Calculated properties

vanadium molybdenum boride (V2MoB4) in Immm was studied in r2SCAN+SOC, where its density of states within about 0.2 eV of the Fermi level equals 0.377 states/eV per atom.
A neutral Cd-site vacancy (VCd) (next to 2 S and 2 Te) in Cd4STe3 in P-4m2 (32-atom cell) was studied in DFT-r2SCAN, where its mean outward shift of the defect site's first shell of neighbours equals -0.132 Å and its largest shift of a host atom equals 0.256 Å.
Within DFT-PBEsol, a neutral He interstitial in CrPd9Au2 in P4/mmm (24-atom cell, from the pure elements) (remark: not the ground state) is found to have a formation energy of 3.52 eV.
A (10-11) slab of Pt-Ag compound PtAg (about 9 Å thick ({20-21} on the underlying hexagonal axes), with Zn for the outermost Ag) was studied in DFT-HSE06, where its work function equals 4.74 eV.
The (11-20) facet of rubidium hydrogen sulfide in R3m (12.9 Å film) was studied in DFT-r2SCAN, where its surface energy equals 0.21 J/m2.
Within DFT-r2SCAN, Rh2O3(II)-type gallia is found to have a formation energy of -2.01 eV/atom. In experiments on Ga2O3 (C2/m), the formation enthalpy is -1080 kJ/mol (298 K).
Within optPBE-vdW, the (100) facet of calcium rhodium cobalt phosphide (CaRhCoP2) in I-4m2 (7.8 Å film) (remark: doubtful: it includes the strain energy of another functional's geometry) is found to have a surface energy of 1.22 J/m2.
Within DFT-HSE06, the (100) facet of gallium aluminum antimonide (GaAlSb2) in Pmn21 (13.0 Å film) is found to have a mean distance to the nearest neighbour of 2.643 Å, a distance between the film's outermost nuclei of 11.36 Å and a shortest distance between two atoms of 2.611 Å.
P incorporated on the Te sublattice (PTe) (site 2 of 3) in 1T'-tantalum ditelluride in C2/m (1 in 18) was studied in r2SCAN+D3(BJ) (remark: doubtful: the cells may differ in a second way, such as a distortion that only some of them made, so their differences needn't come from the stated change), where its lattice constant a equals 15.09 Å, its lattice constant b equals 3.625 Å, its lattice constant c equals 9.410 Å and its change in volume per atom equals 0.301 %.
Within PET-OMat-S (machine-learned potential), MgIrCoAl in F-43m is found to have a formation energy of -0.46 eV/atom.
Within DFT-HSE06, a neutral Pb-site vacancy (VPb) (site 2 of 3) in lead cadmium tin telluride (Pb3CdSn3Te7) in P1 (28-atom cell) is found to have a calculated widest gap near the Fermi level of 0.598 eV and a calculated gap between filled and empty levels of 0.000 eV.
Within DFT (LDA), the (11-20) surface of La2RhPtP2 in P-6m2 (8.3 Å film) is found to have a density of states within about 0.2 eV of the Fermi level of 0.617 states/eV per atom.
K2Pb2AsSb in P3m1 was studied in HISS, where its electron effective mass equals 0.46 m_e.
Nb12Se3S in Fm-3 was studied in MS-PBEl, where its density of states within about 0.4 eV of the Fermi level equals 0.545 states/eV per atom.
Within SOGGA, the Ba-Zn-Al-Sn compound Ba2Zn4AlSn3 in C222 is found to have a density of states within about 0.4 eV of the Fermi level of 0.299 states/eV per atom.
Within DFT-HSE06, a free-standing 2D crystal of zirconium titanium palladium telluride (Zr2TiPdTe8) is found to have an electron affinity of 4.63 eV.
Within HSE03, the (110) facet of gallium vanadate in Cmcm (13.8 Å film) is found to have a calculated band gap of 1.47 eV.
Within DFT-r2SCAN, Pb2OF2 in P42/nmc is found to have a calculated band gap of 3.30 eV.
Within r2SCAN+SOC, Na substituting for Zr (8-fold site) in Zr5CuSb3 in P63/mcm (1 in 20) (remark: doubtful: it includes the strain energy of another functional's geometry) is found to have a substitution energy of 1.47 eV.
Within DFT (LDA), Hg3Mg2S4Se in Imm2 is found to have a density of states within about 0.4 eV of the Fermi level of 0.260 states/eV per atom.
Bi incorporated on the Hf sublattice (BiHf) in barium hafnium zirconium oxide (Ba3Hf2ZrO9) in P-3m1 (1 in 6) was studied in DFT-PBEsol, where its net spin moment of the cell equals 1 μB and its largest spin moment on one atom equals 0.171 μB.
Within DFT-HSE06, the (001) facet of Mg-Rh-Zn compound MgRhZn in I4/mmm (6.8 Å film) is found to have a calculated band gap of 0.00 eV.
A (110) slab of Nb-Pt compound NbPt2 (about 10 Å thick, with Hf for the outermost Nb) was studied in DFT-HSE06, where its work function equals 4.37 eV.
Within SevenNet-l3i5 (machine-learned potential), the Rh-Ni compound Rh3Ni5 in Cmmm is found to have a formation energy of 0.05 eV/atom.